crystal  symmetry  method  enthalpy of formation [eV per atom]
InSnPS6  R3  DFT-PBEsol  -0.27
ZnPd₂MnSc₄  R3̄m  PET-OMat-S (machine-learned potential)  -0.50